First-principles data

Calculations on a C atom (bonded to O and Co, and to 3 Ru of the surface; one of 4 alike) of intact adsorbed dicobalt hexacarbonyl tert-butylacetylene on bare Ru(0001) (coverage 0.63 per nm²) with r2SCAN on r2SCAN+rVV10 geometries (remark: partly dissociated, with a bond stretched by over 18%) yield a Bader charge of C (ground state) of 0.48 e, a Bader charge of C (with the core hole, counting its charge) of -0.23 e, an adsorbate's gain of Bader electrons with the core hole (which overstates the charge transfer) of 1.11 and a range of the initial-state C 1s shifts over the like atoms (highest less lowest) of 0.07 eV. With RPBE//r2SCAN+rVV10, we obtain for the reaction O-SiHCl2* + H2O2 → O-SiHCl(OOH)* + HCl (co-reactant's ligand exchange; following O-H* + SiHCl3 → O-SiHCl2* + HCl; the grafted Si is bonded to one O of the surface) on SiO2(101) (α-cristobalite, 4.9 single silanols/nm²) (periodic cell with a 1.63 nm² cross section) (remark: r2SCAN+rVV10 missed its lab check on barriers; a higher saddle may lie on the way) an activation barrier (from the adsorbed state) of 0.94 eV, a transition-state energy (relative to the separated reactants) of 0.79 eV and a reverse barrier (from the adsorbed products) of 0.64 eV. With r2SCAN, we obtain for a Ta interstitial defect (Ta_i) in monoclinic HfO2 in P2_1/c, no. 14 (in the q = +3 charge state) (remark: such values missed their lab check; the ground state's spin is unsure) an initial-state O 1s binding-energy shift from the perfect crystal (one atom 2.4 Å from the defect's centre) of 1.11 eV, an initial-state O 1s binding-energy shift from the perfect crystal (one atom 3.3 Å from the defect's centre, the lower in value of 2 sorts there) of 0.48 eV, an initial-state O 1s binding-energy shift from the perfect crystal (one atom 3.3 Å from the defect's centre, the higher in value of 2 sorts there) of 0.61 eV and an initial-state O 1s binding-energy shift from the perfect crystal (one atom 4.7 Å from the defect's centre) of 0.80 eV. With HISS, we obtain for a Ga–Au defect pair (Ga_Si–Au_Si) in Si (μ_tot(q = 0) = 2 μB, μ_tot(q = -1) = 1 μB) (remark: the spin is unsure; this method missed its lab check) a transition level above valence band (0/-1) of 0.83 eV and a transition level below conduction band (0/-1) of 0.59 eV.